Simulation summary

Crystal; Method; Result
HfNCl on In2Se3-tet; r²SCAN+rVV10 with HSE06 band edges; conduction-band offset (HfNCl minus In2Se3-tet) -0.122 eV
P-4m2 AlInAs2(100) [zincblende (110)] on Pbam Pb3O4(100); r²SCAN+rVV10; "work of separation 1.49 J/m²; closest atomic contact across the interface 1.70 angstrom; interfacial dipole -0.320 eV"